Calculated properties

According to HSE03, ordered InP0.25As0.5Sb0.25 in Cm, #8 (biaxially strained by -0.75% in the (001) plane) (remark: doubtful: the step to a band edge, which was taken from another method's bands, may not hold here) has a theoretical band gap of 0.00 eV.
According to PBEsol+D3, P4Si2Sr3 in C2/c, #15 has a hole mass (harmonic mean over directions) of 1.552 m_e.